Formula; Case; Functional; Remark; Transition level below conduction band (+2/0) [eV]; Transition level below conduction band (+2/0, after any downhill hop at each charge) [eV]
V_O defect in amorphous In-Ga-Zn oxide, In/Ga/Zn = 1/3/2; averaged over sites; r²SCAN; "a learned potential made the glass; not checked against measurements; the RPA puts such levels lower in energy"; 0.01; -0.11